Nb2Ta2Ti (space group C2/m) was studied in r2SCAN, where its volume per atom equals 18 Å^3/atom.